Computed values

Crystal; Case; Theory; Remark; m*_opt (holes) [m0]; Bare plasma energy [eV]
C-substituted AlSb (F-43m, 3.12% C occupancy on the Sb site, 5.4×10²⁰ cm⁻³); periodic doping, neutral charge state, lattice vectors held at pristine r2SCAN+rVV10 values, SOC off; HSE06 on r2SCAN geometries; this method missed its lab check; 0.419; 1.33
Tl-substituted SiGe (F-43m, 1.56% Tl occupancy on the Si site, 3.7×10²⁰ cm⁻³); atomically ordered alloy, neutral dopants on a regular lattice, r2SCAN cell of the dopant-free crystal, SOC off; LAK on r2SCAN geometries; "the same calculation in HSE06 missed its lab check; the mass is rough, as the band is strongly mixed"; 0.366; 1.18
heavily beryllium-doped BP (F-43m, 1.3×10²¹ dopant atoms/cm³ on 3.12% of the boron sites); regularly spaced neutral dopants, constrained to the pristine r2SCAN cell, no SO coupling; TASK on r2SCAN geometries; the same calculation in HSE06 missed its lab check; 0.382; 2.20
2H-MoTe2 (space group P63/mmc) with Ta replacing 4.17% of the Mo atoms (5.4×10²⁰ cm⁻³); ordered uncharged dopants in a bulk layered crystal, r2SCAN+rVV10-optimized lattice of the undoped material, spin-orbit effects ignored; TASK on r2SCAN+rVV10 geometries; "the same calculation in HSE06 missed its lab check; the mass is rough, as the band is strongly mixed; the sampled k-points may miss some valleys"; 1.29; 0.759
heavily As-doped γ-InSe (R3m), [As] = 1.1×10²¹ cm⁻³ (6.25% of Se sites); layered bulk, q = 0 dopants in a periodic supercell, site adjacent to 3 In on the −z side of its layer, cell fixed at the host r2SCAN+rVV10 lattice, dopant site 3m, spin-orbit coupling not included; r2SCAN on r2SCAN+rVV10 geometries; "the same calculation in HSE06 missed its lab check; another form is close in energy, and other methods may prefer it; the mass is rough, as the band is strongly mixed"; 0.704; 1.44